DFT results

Calculations on gaseous OsO3 (name: osmium trioxide) with ωB97X-D3(BJ) yield a harmonic frequency 1 of 6 (lowest to highest) of 163 cm^-1, a harmonic frequency 2 of 6 (lowest to highest) of 321 cm^-1, a harmonic frequency 3 of 6 (lowest to highest) of 322 cm^-1, a harmonic frequency 4 of 6 (lowest to highest) of 1049 cm^-1, a harmonic frequency 5 of 6 (lowest to highest) of 1049 cm^-1 and a harmonic frequency 6 of 6 (lowest to highest) of 1101 cm^-1.

Calculations on the band of the S-H stretch of SH2 bonded to Zn (the 2nd highest in wavenumber of 6 such; 3 modes per cell) on zinc-blende ZnS(110) slab bearing two intact H2S, one SH and one H for every three surface Zn atoms (1.2 nm² cell) with PBEsol yield a harmonic vibrational frequency (intensity-weighted average) of 2251 cm^-1.

With r²SCAN, we obtain for a P–C defect pair (P(Si)–C(i)) in 4H-SiC (4H polytype, charge 0, Cs symmetry, local vibrational mode: the highest of 4, mainly a stretch of C-C) a harmonic wavenumber of 1469 cm^-1, a harmonic LVM frequency (defect carbon as ¹³C instead of ¹²C) of 1435 cm^-1 and a harmonic frequency with one ¹²C atom 1.40 Å from the defect's C replaced by ¹³C of 1449 cm^-1.

Calculations on the band of the umbrella of CH3 bonded to C (mixed with the wag of CH2 bonded to C and N; 3 modes per cell) at the reacting site after the step O-H* + Hf(NEtMe)4 → O-Hf(NEtMe)3* + HNEtMe on Ge(100)-(2×1) with 0.5 ML OH and 0.5 ML H (one of each on every dimer, OH all on one side of the row) (1.3 nm² cell) with rev-vdW-DF2 (remark: the product may have lower forms) yield a harmonic vibrational frequency (intensity-weighted average) of 1350 cm^-1.